First-principles data

| Compound | Space group | lab value | Method | Remark | ΔE_f [eV per atom] |
|---|---|---|---|---|---|
| La2NiZnO6 | C2/m | - | RPA@r2SCAN | doubtful: it includes the strain energy of another functional's geometry | -2.5 |
| RbBeP | P6_3/mmc | - | LDA | - | -0.4 |
| Ba2MgBi2 | Cmc2_1 | - | SOGGA11 | doubtful: it includes the strain energy of another functional's geometry | -1.0 |
| NiPd4In | Cmmm | - | PBEsol | - | -0.2 |
| AlMo3 | Immm | - | RPA@r2SCAN | - | -0.1 |
| CaLaIr3Rh | R-3m | - | PET-MAD-S 1.6 (machine-learned potential) | - | -0.6 |
| Mg2Nb2O7 | C2/m | - | rMS-RPBEl | doubtful: it includes the strain energy of another functional's geometry | -2.6 |
| Sr2TeI2 | P-3m1 | - | r2SCAN+D3(BJ) | - | -2.1 |
| Ba3CaS4 | P4/mmm | - | HSE06 | - | -2.2 |
| chalcopyrite cadmium germanium diphosphide | - | formation enthalpy = -0.252 eV/atom | r2SCAN | - | -0.2 |
| Sc2SbPO6 | R3m | - | PBEsol | - | -2.5 |
| Cd4Sb2Te | I4/mmm | - | PET-OMAD-S (machine-learned potential) | - | 0.3 |
| CuGeP2 | Ama2 | - | r2SCAN | - | -0.1 |
| SrVF6 | R-3m | - | GAM | - | -3.2 |
| C12H12Br2Cl2AgN2 | P-1 | - | rVV10 | - | -0.2 |
| FeCoNi4 | P2_1/m | - | HSE06 | doubtful: it includes the strain energy of another functional's geometry | -0.1 |